Computed values

r2SCAN+rVV10 run on Cm2TeS2 [P-3m1] finished: main component Vzz of the EFG tensor at Te = -1.51 ×10²¹ V/m², η of the EFG at Te = 0.01, main component Vzz of the EFG tensor at S = -0.74 ×10²¹ V/m², η of the EFG at S = 0.04, magnitude of the S quadrupole coupling constant = 1.24 MHz, highest S NQR frequency = 0.622 MHz
r2SCAN+rVV10 run on NaPbAcCl6 [P4_2nm] finished: main component Vzz of the EFG tensor at Ac = 15.0 ×10²¹ V/m², η of the EFG at Ac = 0.71
DFT (r2SCAN) run on PuZn3As3 [R-3] finished: main component Vzz of the EFG tensor at Zn = 1.51 ×10²¹ V/m², η of the EFG at Zn = 0.43, magnitude of the Zn quadrupole coupling constant = 4.45 MHz, highest Zn NQR frequency = 1.29 MHz, main component Vzz of the EFG tensor at As = 4.63 ×10²¹ V/m², η of the EFG at As = 0.68
DFT (r2SCAN) run on BaMgZnSn2 [I-4m2] finished: main component Vzz of the EFG tensor at Ba = 5.02 ×10²¹ V/m², η of the EFG at Ba = 0.00, magnitude of the Ba quadrupole coupling constant = 28.6 MHz, highest Ba NQR frequency = 14.3 MHz, main component Vzz of the EFG tensor at Mg = -0.70 ×10²¹ V/m², η of the EFG at Mg = 0.00
r2SCAN+U run on Cs2KWF6 [R-3m] finished: main component Vzz of the EFG tensor at K = -0.41 ×10²¹ V/m², η of the EFG at K = 0.00, magnitude of the K quadrupole coupling constant = 0.596 MHz, highest K NQR frequency = 0.298 MHz
DFT (r2SCAN) run on Gd2SiO5 [P2_1/c] finished: main component Vzz of the EFG tensor at Si = 2.51 ×10²¹ V/m², η of the EFG at Si = 0.92
DFT (r2SCAN) run on BaPdIn6 [P4/mmm] finished: main component Vzz of the EFG tensor at Ba = 3.76 ×10²¹ V/m², η of the EFG at Ba = 0.00, magnitude of the Ba quadrupole coupling constant = 21.5 MHz, highest Ba NQR frequency = 10.7 MHz
DFT (r2SCAN) run on Ta5Mn4Pd [P4/mmm] finished: main component Vzz of the EFG tensor at Pd = -7.04 ×10²¹ V/m², η of the EFG at Pd = 0.00, magnitude of the Pd quadrupole coupling constant = 112 MHz, highest Pd NQR frequency = 33.7 MHz
DFT (r2SCAN) run on cubic Laves phase LaNi2 finished: main component Vzz of the EFG tensor at La = 0.00 ×10²¹ V/m², main component Vzz of the EFG tensor at Ni = -3.01 ×10²¹ V/m², η of the EFG at Ni = 0.00, magnitude of the Ni quadrupole coupling constant = 11.8 MHz, highest Ni NQR frequency = 5.89 MHz
DFT (r2SCAN) run on Cu3ScO6 [Cmmm] finished: main component Vzz of the EFG tensor at Sc = 6.12 ×10²¹ V/m², η of the EFG at Sc = 0.20, magnitude of the Sc quadrupole coupling constant = 32.5 MHz, highest Sc NQR frequency = 6.94 MHz
DFT (r2SCAN) run on Ag2PdF8 [P2_1/c] finished: main component Vzz of the EFG tensor at Ag = 14.8 ×10²¹ V/m², η of the EFG at Ag = 0.90
DFT (r2SCAN) run on La4In [I4/m] finished: main component Vzz of the EFG tensor at La = -11.7 ×10²¹ V/m², η of the EFG at La = 0.33, magnitude of the La quadrupole coupling constant = 58.1 MHz, highest La NQR frequency = 12.3 MHz, main component Vzz of the EFG tensor at In = -0.41 ×10²¹ V/m², η of the EFG at In = 0.00
DFT (r2SCAN) run on SrAg2Sn2 [I4/mmm] finished: main component Vzz of the EFG tensor at Sn = 7.07 ×10²¹ V/m², η of the EFG at Sn = 0.00
r2SCAN+rVV10 run on Cs2HgTiS4 [Fddd] finished: main component Vzz of the EFG tensor at Cs = 3.37 ×10²¹ V/m², η of the EFG at Cs = 0.41, magnitude of the Cs quadrupole coupling constant = 0.279 MHz, highest Cs NQR frequency = 0.059 MHz, main component Vzz of the EFG tensor at Ti = 2.06 ×10²¹ V/m², η of the EFG at Ti = 0.54
DFT (r2SCAN) run on Ni2FeSe4 [C2/m] finished: main component Vzz of the EFG tensor at Ni = 0.91 ×10²¹ V/m², η of the EFG at Ni = 0.44, magnitude of the Ni quadrupole coupling constant = 3.56 MHz, highest Ni NQR frequency = 1.84 MHz, main component Vzz of the EFG tensor at Fe = -3.53 ×10²¹ V/m², η of the EFG at Fe = 0.40
DFT (r2SCAN) run on HfAu8 [I4/mmm] finished: main component Vzz of the EFG tensor at Hf = -6.44 ×10²¹ V/m², η of the EFG at Hf = 0.00, magnitude of the Hf quadrupole coupling constant = 525 MHz, highest Hf NQR frequency = 112 MHz
r2SCAN+U run on FePO4 [Pbca] finished: main component Vzz of the EFG tensor at Fe = 2.18 ×10²¹ V/m², η of the EFG at Fe = 0.88, main component Vzz of the EFG tensor at P = 0.83 ×10²¹ V/m², η of the EFG at P = 0.68
DFT (r2SCAN) run on La2Ga3Al2 [Cmcm] finished: main component Vzz of the EFG tensor at Al = -1.01 ×10²¹ V/m², η of the EFG at Al = 0.14, magnitude of the Al quadrupole coupling constant = 3.59 MHz, highest Al NQR frequency = 1.07 MHz
r2SCAN+rVV10 run on Sn2P2Se6 [P21/c] finished: main component Vzz of the EFG tensor at Sn = -6.99 ×10²¹ V/m², η of the EFG at Sn = 0.52, main component Vzz of the EFG tensor at P = 0.70 ×10²¹ V/m², η of the EFG at P = 0.41
DFT (r2SCAN) run on Ba3Sr2Ca2In4 [P-3m1] finished: main component Vzz of the EFG tensor at Sr = -0.16 ×10²¹ V/m², η of the EFG at Sr = 0.00, magnitude of the Sr quadrupole coupling constant = 1.19 MHz, highest Sr NQR frequency = 0.198 MHz, main component Vzz of the EFG tensor at Ca = 0.20 ×10²¹ V/m², η of the EFG at Ca = 0.00
DFT (r2SCAN) run on ZrTe3O8 [Ia-3] finished: main component Vzz of the EFG tensor at Zr = -0.194 ×10²¹ V/m², η of the EFG at Zr = 0.00, magnitude of the Zr quadrupole coupling constant = 0.825 MHz, highest Zr NQR frequency = 0.248 MHz, main component Vzz of the EFG tensor at Te = -51.0 ×10²¹ V/m², η of the EFG at Te = 0.54
DFT (r2SCAN) run on MgPt2Zn2 [C2/m] finished: main component Vzz of the EFG tensor at Mg = 2.34 ×10²¹ V/m², η of the EFG at Mg = 0.18, magnitude of the Mg quadrupole coupling constant = 11.3 MHz, highest Mg NQR frequency = 3.36 MHz, main component Vzz of the EFG tensor at Zn = -2.03 ×10²¹ V/m², η of the EFG at Zn = 0.02
r2SCAN+U run on Tl2Cu(SO4)2·6H2O [P2_1/c] finished: main component Vzz of the EFG tensor at Tl = 2.96 ×10²¹ V/m², η of the EFG at Tl = 0.67, main component Vzz of the EFG tensor at Cu = -21.9 ×10²¹ V/m², η of the EFG at Cu = 0.37, magnitude of the Cu quadrupole coupling constant = 116 MHz, highest Cu NQR frequency = 59.5 MHz
DFT (r2SCAN) run on Pt3AgAu2 [P-3m1] finished: main component Vzz of the EFG tensor at Ag = -5.44 ×10²¹ V/m², η of the EFG at Ag = 0.00